Calculated properties

monoclinic BiCa₃In₆Sb₂ [C2/m, No. 12] by PET-OMat-S (machine-learned potential) → formation energy per atom -0.43 eV atom⁻¹
1T-SiTe₂ by r²SCAN+rVV10 → mean Fermi speed 5.226 10⁵ m/s
tetragonal CuGe₃Sr [I4mm, No. 107], lattice fixed to that of SrPtGe₃ by HISS → density of states within about 0.2 eV of the Fermi energy 0.183 states/eV per atom
rhombohedral AlInO₆SnSr [R3, No. 146] by PBEsol → volume per atom 12.2 Å³ per atom
rhombohedral Cd₄MgSe₅ [R3m, No. 160] by HSE06 → calculated band gap 1.76 eV
beta-Cu2HgI4 [I-42m] by HSE06 → lattice constant a 6.177 Å, unit-cell edge length c 12.62 Å, ρ 5.761 g/cm³, average nearest-neighbor distance ⟨dNN⟩ 2.672 Å; vs experiment: a = 6.09 Å (β (low-temperature, tetragonal), X-ray diffraction), density = 6.116 g/cm³ (tetragonal (red))
SrAuIn2Ge [I4mm] by HSE03 → bulk elastic modulus 57 GPa
cubic LiRu₂W [Fm3̄m, No. 225], lattice fixed to that of WRu₂Zn by r2SCAN → electron-phonon interaction constant lambda 0.475, electronic MFP λe (T = 300 K) 4.847 nm
orthorhombic La₂MgPt₂ [Immm, No. 71] by r2SCAN → density of states within about 0.2 eV of the Fermi energy 0.684 states/eV per atom, Hill-averaged shear modulus GH 25.36 GPa, Young's modulus (Voigt–Reuss–Hill average) 69.06 GPa, Poisson's ratio (Hill) 0.361, longitudinal wave velocity of the polycrystalline aggregate 3.488 km/s, isotropic aggregate VS 1.625 km/s
LaSc2N [R-3m] by HSE06 → volume per atom 20.7 Å³ per atom
NbMn [Pm-3m] by HSE06 → volume per atom 14.1 Å³ per atom
Ta2NbRu [P4/mmm], -2.25% biaxial strain in the (100) plane by rev-vdW-DF2 → volume per atom 16.2 Å³ per atom
Ga2BiAs [P-4m2] by r²SCANh (remark: doubtful: the k-mesh, or the interpolation on it, may be too coarse) → calculated band gap 0.20 eV
rhombohedral Al₃As₄In₅Sb₄ [R3m, No. 160] by PET-OMat-S (machine-learned potential) → volume per atom 30.6 Å³ per atom
rhombohedral Al₂Ga₂P₃Sb [R3m, No. 160] by mBEEF → volume per atom 22.5 Å³ per atom
orthorhombic Cs₃Po₂S₂Ta [Fmm2, No. 42] by PBEsol → bulk elastic modulus 12 GPa
GaAl6BN8 [F-43m] by PET-MAD-S 1.6 (machine-learned potential) (remark: without LO-TO splitting) → top zone-centre optical mode 793 cm^-1
triclinic Br₃Cu₂I₃Te [P1, No. 1] by r²SCAN+D3(BJ) → volume per atom 31.8 Å³ per atom
tetragonal GeSiY₂Zr₂ [P4mm, No. 99] by r2SCAN (remark: doubtful) → free-carrier plasma energy in the ab plane 3.204 eV
rhombohedral B₂BiFeO₆ [R3̄, No. 148], lattice fixed to that of YFeB₂O₆ by HISS → maximum local spin moment 4.267 Bohr magnetons
rhombohedral CdS₂Zn [R3m, No. 160], +3% shear, axes [0001] and [112̄0] by PBEsol → average nearest-neighbor distance ⟨dNN⟩ 2.385 Å, shortest S–X distance (X in the first shell) 2.310 Å, distance from sulfur to the furthest atom in its first coordination sphere 2.510 Å
orthorhombic AgRhS₄Sn [Imma, No. 74] by r2SCAN → formation energy per atom -0.57 eV atom⁻¹
W2PtAg [Amm2] by r²SCAN+SOC → volume per atom 15.8 Å³ per atom
Cu2AlGaTe4 [I-4] by PET-OMat-S (machine-learned potential) → volume per atom 28.1 Å³ per atom